Simulation summary

## orthorhombic WNiB [Cmcm]
optB88-vdW results
DOS within ~0.2 eV of EF: 0.512 states/eV per atom

## tetragonal PtAgCu2 [I4/mmm]
rev-vdW-DF2 results
DOS within ~0.2 eV of EF: 0.275 states/eV per atom
mean Fermi speed: 8.727 10⁵ m/s

## rock-salt ScS, uniaxial [110] strain of +3.6%, laterally clamped
TPSS results
DOS within ~0.2 eV of EF: 0.540 states/eV per atom
mean Fermi speed: 7.023 10⁵ m/s

## La2Rh4ZnGe3 [P-4m2]
HSE06 results
DOS within ~0.2 eV of EF: 0.544 states/eV per atom

## MnRh [Pm-3m]
PBEsol results
DOS within ~0.2 eV of EF: 0.772 states/eV per atom
mean Fermi speed: 4.105 10⁵ m/s
near-EF spin polarization: 76.60 %
largest local spin magnetic moment μ_spin: 3.385 Bohr magnetons
measured: MnRh (tetragonal CuAu (L1_0) type, P4/mmm): ordered moment = 2.3 μB (for Mn, 77 K, neutron diffraction)

## tetragonal CoP [I4_1md]
PBEsol+SOC results
DOS within ~0.2 eV of EF: 0.836 states/eV per atom

## MgVPd2 [P4/mmm]
HISS results
DOS within ~0.2 eV of EF: 0.422 states/eV per atom

## rhombohedral LaCo2Al [R-3m], lattice fixed to that of LaPd2Al
HSE06 results
DOS within ~0.2 eV of EF: 0.465 states/eV per atom
near-EF spin polarization: -22.77 %
largest local spin magnetic moment μ_spin: 2.019 Bohr magnetons

## monoclinic Sn5GeSi3C [Cm], under 0.5 GPa
optB88-vdW results
DOS within ~0.2 eV of EF: 0.053 states/eV per atom

## cubic La3AlS [Pm-3m], lattice fixed to that of La3ScS
HSE06 results
DOS within ~0.2 eV of EF: 0.456 states/eV per atom

## trigonal TaWV2C4 [P3m1]
r²SCAN results
DOS within ~0.2 eV of EF: 0.760 states/eV per atom

## tetragonal Mg3Sc4Hf [P4/mmm]
r2SCAN+rVV10+SOC results
DOS within ~0.2 eV of EF: 0.926 states/eV per atom

## orthorhombic ErCoZn [Imma]
MGGAC results
DOS within ~0.2 eV of EF: 0.773 states/eV per atom
near-EF spin polarization: -23.78 %
largest local spin magnetic moment μ_spin: 2.851 Bohr magnetons

## orthorhombic CuPd2Al4 [Cmmm]
optB88-vdW results
DOS within ~0.2 eV of EF: 0.279 states/eV per atom

## tetragonal Ta3Mo5 [P-4m2]
HSE06 results
DOS within ~0.2 eV of EF: 0.416 states/eV per atom

## tetragonal CsCdSb [P4/nmm]
r2SCAN+SOC results
DOS within ~0.2 eV of EF: 0.077 states/eV per atom